Ir$_5$Cs$_2$O$_{10}$ (Amm2), along: 1 0 0 by r²SCAN => ideal strength in tension 2.2 GPa, critical strain at the ideal tensile strength 20 %